formula  system  method  remark  result
interstitial Ga near the interface of amorphous SiO2 on amorphous InGaZnO4 (model 2)  2.3 Å into the amorphous SiO2 from interface 2, bonded to 5 O at charge +3, bonded to 1 O at charge +1  r2SCAN meta-GGA  one site in one model; a metastable level in HSE06; its depth differs with its charge; the same calculation in HSE06 missed its lab check  defect level (+2/+1) above E_V of a-InGaZnO4 1.01 eV
C on O's site with added H near the interface of amorphous Al2O3 on amorphous InGaZnO4  1.2 Å into the amorphous InGaZnO4 from interface 1  HSE06 hybrid DFT  one site in one model; one charge is only metastable; the glass itself may hold the carrier; the passivant doesn't stay bonded at the defect; includes a wider rearrangement of the stack; this method missed its lab check  defect level (+3/+2) above E_V of a-InGaZnO4 3.38 eV